DFT results

HSEsol run on HfZr2S3Se3, neutral V_{S} defect (next to 1 Hf and 2 Zr) in a sheet, 27 atoms/cell finished: computed largest gap near E_F = 1.529 eV
DFT-PBEsol run on La3Pt2Si4 [C2/m], neutral Pt-on-Si antisite (next to 2 Pt and 1 Si), 27-atom cell, from the pure elements finished: E_form = 0.38 eV
BLYP run on Cs3H2Br [P-3m1], neutral H interstitial, 24-atom cell, from the pure elements (remark: doubtful: it includes the strain energy of another functional's geometry) finished: E_form = 1.19 eV
TM run on VCr2Mn [I4/mmm], Cd substituting for Mn, 1 in 8 finished: electronic density of states near the Fermi level (within about 0.4 eV) = 0.782 states/eV per atom
DFT-PBEsol run on Fe3AlSi2 [P6/mmm, hexagonal] finished: a-axis lattice constant = 4.898 Å, unit cell dimension c = 3.765 Å, ρ_calc = 5.322 g/cm³, mean distance to the closest neighbouring atom = 2.370 Å, average distance from Al to its 6 nearest neighbors = 2.449 Å
MACE-MPA-0 (machine-learned potential) run on Hf3Si2 [P4/mbm], Bi substituting for Si, 1 in 12 finished: ΔE_sub = 2.51 eV
DFT-PBEsol run on ordered Ga0.25Al0.75P0.75As0.25 [P3m1, trigonal], (11-20) surface plane, 7.8 Å slab finished: computed E_g^dir = 1.731 eV
sX-LDA run on copper antimony disulphide (CuSbS2) [C2/c, monoclinic], (110) surface plane, 14.7 Å slab (remark: doubtful: this k-mesh is coarse for a metal) finished: ionisation energy = 5.48 eV; vs expt.: CuSbS2 (Pnma): ionisation energy = 4.98 eV (thermally treated, after in vacuo surface cleaning, residual Na and oxide, XPS)